DFT results

Compound & Case & Theory & Remark & Mean energy of the La f level in the conduction band (above the valence band edge) [eV] & Bottom of the La f level in the conduction band (above the valence band edge) [eV] & Top of the La f level in the conduction band (above the valence band edge) [eV] & Filling of the La f level in the conduction band [%] & Share on La of the La f level in the conduction band [%] \\
\hline
cubic SrTiO3 (Pm-3m) with La on 6.25% of the Sr sites (1.0×10²¹ cm⁻³) & periodic array of neutral dopants, at the undoped r2SCAN lattice, no spin-orbit coupling & LAK on r2SCAN geometries & not checked against measurements; forms that distort the whole host were lower & 5.18 & 4.95 & 5.29 & 0.0 & 79 \\